Calculated properties

Task: estimate the HISS result for VFeSb (P63/mmc) (+1.5% uniaxial strain along [1-100]) (remark: doubtful).
Answer: spin polarisation near the Fermi level 16.14 % and maximum spin magnetic moment on a single atom 2.526 μ_B

Q: What does HSE06 give for Ga4TeS3Se2 (Cm) (remark: doubtful: the cell and its end members may not have kept one structure)?
A: The Ga2S2Se–Ga2Te2Se mixing energy (I41md endmembers as reference) is 4.646 meV atom⁻¹.